Simulation summary

## SiC in F-43m, lattice C atom given an initial recoil energy, E_PKA = 39.1 eV, one run, T = 0 K, 184 atoms, CN = 4 (Si), initial velocity along [0.32 -0.48 1], 26° off the PKA→bonded neighbor vector, impact parameter b = 0.8 Å to Si 1.7 Å ahead
r²SCAN molecular dynamics results
ΔE_pot at 24.53 fs (relative to the pristine crystal): 22.73 eV
ΔE_pot at 36.09 fs (relative to the pristine crystal): 27.60 eV
ΔE_pot at 53.63 fs (relative to the pristine crystal): 29.20 eV
ΔE_pot at 81.19 fs (relative to the pristine crystal): 21.94 eV
ΔE_pot at 121.27 fs (relative to the pristine crystal): 24.20 eV
ΔE_pot at 182.28 fs (relative to the pristine crystal): 22.70 eV

## SiO2, lattice O atom given an initial recoil energy, low-quartz structure, struck atom bound to 2 Si, 0 K box of 180 atoms, launched with 18.8 eV of kinetic energy away from one neighbour ca. 3° off their bond line, 43° off a direct hit on a bonded atom and 109° off the c axis, Si lying 1.2 Å ahead at a lateral offset of 1.1 Å, one simulation
PBEsol on r²SCAN geometries results
remark: not checked against measurements
max. PE over trajectory frames (perfect lattice taken as zero): 13.79 eV

## Si in Fd-3m, lattice Si atom given an initial recoil energy, E_PKA = 20.6 eV, one run, T = 0 K, 144 atoms, CN = 4 (Si), initial velocity along [0.72 1 0.27], 24° off the PKA→bonded neighbor vector, impact parameter b = 1.0 Å to Si 2.1 Å ahead
HSE06 on r²SCAN geometries results
remark: not checked against measurements
max. PE over trajectory frames (perfect lattice taken as zero): 18.33 eV

## Si3N4, lattice N atom given an initial recoil energy, β phase of Si3N4, site off the 3-fold axes coordinated by 3 Si, 182 atoms, T = 0 K, one 27.1 eV recoil event along [-0.28 -0.4 0.68 1] at 27° to a bond vector from the site, aimed 0.5 Å wide of the N atom 2.8 Å ahead
HSE06 on r²SCAN geometries results
remark: not checked against measurements
max. PE over trajectory frames (perfect lattice taken as zero): 20.40 eV

## Al2O3, lattice Al atom given an initial recoil energy, corundum-type, single 29.7 eV recoil event in a cell of 190 atoms at 0 K, primary knock-on atom bonded to 6 O, launched ~3° from directly away from one bonded neighbour and 14° from directly towards another, 61° from [0001], aimed to miss the O atom 1.9 Å ahead by 0.5 Å
r²SCAN molecular dynamics results
ΔE_pot at 3.92 fs (relative to the pristine crystal): 4.25 eV
ΔE_pot at 4.76 fs (relative to the pristine crystal): 6.84 eV
ΔE_pot at 7.77 fs (relative to the pristine crystal): 13.21 eV
ΔE_pot at 10.79 fs (relative to the pristine crystal): 9.31 eV
ΔE_pot at 16.36 fs (relative to the pristine crystal): 14.55 eV
ΔE_pot at 25.21 fs (relative to the pristine crystal): 18.93 eV

## AlN in P63mc, recoiling N atom, wurtzite structure, bonded to 4 Al, 192-atom cell at 0 K, kicked along [-1 0.57 0.43 0.55], 33° from pointing at a bonded neighbour, on a line that passes 1.0 Å from the Al atom 1.6 Å ahead, one trajectory after a recoil of 20.6 eV
r²SCAN results
remark: not checked against measurements
max. PE over trajectory frames (perfect lattice taken as zero): 17.62 eV

## GaAs in F-43m, lattice As atom given an initial recoil energy, E_PKA = 17.2 eV, one run, T = 0 K, 144 atoms, CN = 4 (Ga), initial velocity along [0.32 -0.48 1], 26° off the PKA→bonded neighbor vector, impact parameter b = 1.1 Å to Ga 2.2 Å ahead
r²SCAN molecular dynamics results
ΔE_pot at 59.69 fs (relative to the pristine crystal): 8.74 eV
ΔE_pot at 90.6 fs (relative to the pristine crystal): 12.41 eV
ΔE_pot at 137.38 fs (relative to the pristine crystal): 13.44 eV
ΔE_pot at 204.88 fs (relative to the pristine crystal): 14.18 eV
ΔE_pot at 302.38 fs (relative to the pristine crystal): 13.05 eV
ΔE_pot at 452.38 fs (relative to the pristine crystal): 10.64 eV

## SiGe in F-43m, recoiling Ge atom, bonded to 4 Si, 144-atom cell at 0 K, kicked about 3° off [110], 33° from pointing at a bonded neighbour, on a line that passes 0.2 Å from the Ge atom 3.9 Å ahead, one trajectory after a recoil of 27.1 eV
r²SCAN molecular dynamics results
ΔE_pot at 5.31 fs (relative to the pristine crystal): 1.36 eV
ΔE_pot at 8.05 fs (relative to the pristine crystal): 3.09 eV
ΔE_pot at 12.42 fs (relative to the pristine crystal): 5.74 eV
ΔE_pot at 18.9 fs (relative to the pristine crystal): 5.73 eV
ΔE_pot at 25.92 fs (relative to the pristine crystal): 7.36 eV
ΔE_pot at 38.96 fs (relative to the pristine crystal): 12.62 eV